DFT results

hexagonal Co4SnP (P-6m2, #187) | GGA-PBE | volume: 12.2 Å^3/atom
tetragonal MgIn2Se4 (I-42d, #122) | PBE+D3(BJ) | volume: 26.0 Å^3/atom